At the r2SCAN level, Ga3Hf5Si in No. 193 shows an average volume per atom of 18.6 A^3/atom.

According to r2SCAN, C11b HfPd2 has an E_f of -0.82 eV/atom.

According to r2SCAN, a neutral oxygen vacancy defect in potassium manganate(VII) in No. 121 has a total magnetic moment change ΔM upon vacancy formation of 0.00 Bohr magnetons.

According to r2SCAN+rVV10, a (100)-oriented Ba3OSn surface in No. 74 (alternative termination) has a surface energy σ of 0.99 J/m^2.

At the PBE level, the (001) surface of CsY4In5 in P4/mmm (another cut) shows a surface energy σ of 0.39 J/m^2.

At the PBEsol level, SiC: 4H-SiC with 2 C and 1 O added, and 1 Si removed, in charge state −1, structure 74d7f4 shows an E − E_start of 0.03 eV.

At the r2SCAN+rVV10 level, a (100)-oriented rocksalt scandium monoantimonide surface in No. 225 shows a surface energy σ of 0.75 J/m^2.

At the r2SCAN level, bismuth(III) phosphate in No. 20 shows an E_f of -2.04 eV/atom. Experiment gives BiPO4 (monoclinic, P21/c) a formation enthalpy of -1173 kJ/mol.

At the r2SCAN level, ZrCoNiSi2 in P4/nmm shows an average volume per atom of 13.4 A^3/atom.

At the optB86b-vdW level, Mo2CCl2 in R-3m shows an average volume per atom of 16.4 A^3/atom.

At the r2SCAN+rVV10 level, CsCl-type muriate of potash shows a crystal density of 2.38 g/cm^3, a decomposition energy (negative if stable) of 30 meV/atom and a crystal binding energy relative to isolated atoms of 3.38 eV/atom. When KCl (Fm-3m) is measured, the cohesive energy is 3.21 eV per atom. When KCl (cubic, Fm-3m) is measured, the density is 1.98 g/cm³ (298 K).

At the r2SCAN level, MgSiY in No. 139 shows a magnetic moment of 0.00 μB per atom.